First-principles data

Ba2 Ge1 in Pnma
functional: DFT (r2SCAN)
computed band-gap energy: 0.00 eV

Cm2Zr2O7 in Fd-3m
functional: DFT (r2SCAN)
energy of the lowest non-ferromagnetic order relative to the ferromagnetic state: -15.4 meV per magnetic atom

La3 O7 Os1 in Cmcm
functional: DFT (r2SCAN)
computed smallest direct gap: 1.28 eV

Mn7 Nb3 V2(11-23) slab in R3m
functional: DFT (r2SCAN)
surface formation energy: 2.33 J/m²

Cu5 Mg1 O8 in P-1
functional: DFT (r2SCAN)
net magnetic moment μ: 0.00 μB/atom

Bi2 Ta1 Ti1 in C2/m
functional: r2SCAN+rVV10
mean atomic volume: 22.5 Å3/atom

In2Ge2Te5 in P1
functional: r2SCAN+rVV10
mass density: 5.59 g/cm3
decomposition energy ΔEd (compound minus competing phases): 67 meV atom⁻¹
cohesive energy: 3.09 eV/atom

Ga1 O6 Ta1 Ti1 in P-421m
functional: r2SCANh
mean atomic volume: 10.7 Å3/atom